DFT results

r²SCAN gives C on Si's site with added H near the interface of nitrided SiO2 on 4H-SiC(11-20) (6.8 Å into the 4H-SiC from interface 1) (remark: one site in one model; the passivant doesn't stay bonded at the defect; not checked against measurements) a detachment energy of hydrogen as a free atom, with the charge state staying at 0 of 1.70 eV, a hydrogen binding energy referenced to the isolated atom (ε_F = E_VBM of 4H-SiC, positive if favorable) of 2.81 eV and a H removal energy referenced to the free atom at E_F = (E_c + E_v)/2 of 4H-SiC (positive if bound) of 1.70 eV.
r²SCAN predicts that Ge on Ga's site with added H near the interface of Al2O3 on cation-terminated In0.5Ga0.5As(001) (3.6 Å into the In0.5Ga0.5As from interface 1, the upper cation-terminated (001) face of In0.5Ga0.5As against Al2O3) (remark: one site in one model; not checked against measurements) has a detachment energy of hydrogen as a free atom, with the charge state staying at +1 of 1.05 eV.
r²SCAN predicts that a V_N–H complex near the SiO2/GaN(1-100) interface (0.5 Å into the GaN from interface 1) (remark: one site in one model; includes a wider rearrangement of the stack; the carrier is trapped on other atoms nearby; not checked against measurements) has a detachment energy of hydrogen as a free atom, with the charge state staying at 0 of 2.57 eV and an E_b vs. free H atom (E_F = E_c of GaN, > 0 if bound) of 2.57 eV.
HISS gives lanthanum substituting for aluminum together with added hydrogen near the amorphous Al2O3/amorphous InGaZnO4 interface (1.1 Å into the amorphous Al2O3 from interface 1) (remark: one site in one model; includes a wider rearrangement of the stack; not checked against measurements) a hydrogen binding energy (positive when bound, relative to the free atom) for E_F at the top of the valence band of amorphous InGaZnO4 of 6.29 eV, a binding energy E_b referenced to an isolated H atom, positive for a bound state, for the Fermi level at the middle of the amorphous InGaZnO4 band gap of 4.52 eV and a detachment energy of hydrogen as a free atom when the Fermi level lies at the conduction band edge of amorphous InGaZnO4 of 2.74 eV.